Calculated properties

compound & symmetry & case & method & remark & bond angle N-N-N [degrees] \\
\hline
β-trisilicon tetranitride & P6$_{3}$/m & antisite nitrogen on the silicon sublattice (N$_{\mathrm{Si}}$), charge -2, C1 symmetry, atom: the defect's N, with 2 N as neighbours & DFT (r2SCAN) & the defect has a further local mode, which wasn't calculated & 117 \\